DFT results

C8H6S2 (P21/c), +1.5% uniaxial strain along [001], other dimensions held; HLE17; hole conductivity effective mass (directional harmonic mean): 7.711 m_e
Cs2NaScCl6 double perovskite (Fm-3m), -1% biaxial strain in the (001) plane; r²SCAN (remark: doubtful); hole conductivity effective mass (directional harmonic mean): 1.703 m_e
C$_{4}$S$_{6}$ (P2$_{1}$/c, #14); r²SCAN+D3(BJ) (remark: doubtful); hole conductivity effective mass (directional harmonic mean): 2.329 m_e
PdPbS2Te (C2/m); vdW-DF-C09 (remark: doubtful: the gap is so narrow that the bands may be inverted); hole conductivity effective mass (directional harmonic mean): 0.924 m_e
C6H14N2Te10 (P-1); vdW-DF3-opt2; hole conductivity effective mass (directional harmonic mean): 1.221 m_e
BaSr$_{2}$AlO$_{4}$F (I4/mcm, #140), ε$_{biax}$ = -0.8% in the (110) plane; r²SCAN+D3(BJ)-ATM; hole conductivity effective mass (directional harmonic mean): 1.867 m_e; strain-induced change in total energy: 1.267 meV per atom; mean biaxial stress (tension positive): -1.748 GPa
C18H10Cl2O2S2 (P-1), at 3 GPa; mBJ (remark: doubtful); hole conductivity effective mass (directional harmonic mean): 4.648 m_e
C7H3F2N (P21/m), at 4 GPa; mBJ (remark: doubtful); hole conductivity effective mass (directional harmonic mean): 2.362 m_e